H-covered Si(110), reaction GeH2(g) + H* → GeH3* (insertion in a surface bond) at a surface Si atom, 1.25 nm² cell by rev-vdW-DF2//r2SCAN+rVV10 (remark: not checked against measurements) => adsorption energy before reaction (negative if bound) -0.82 eV, energy change on going from the separated reactants to the product -1.90 eV
a-SiO₂ surface at a coverage of 4.1 F nm⁻², etch step (*O)SiF3 + CH3F(g) → *OCH3 + SiF4(g) (CH3F breaking the last Si-O back bond; once the site has reacted with 1 HF), at the Si that starts bonded to F at 1.56, F at 1.57, F at 1.57 and O at 1.61 Å, whose 1.61 Å bond breaks, 1.45 nm² cell by RPBE//r2SCAN+rVV10 (remark: not checked against measurements; one patch of a glass that a learned potential made; one site of one small amorphous model; the surface is metastable, as it has a lower form) => reactant adsorption energy (negative if bound) 0.21 eV, ΔE_rxn with reactants and products at infinite separation -0.26 eV, overall reaction energy at the best site identified (reactants and products both separated) -0.37 eV, energy of the adsorbed products relative to the separated reactants -0.08 eV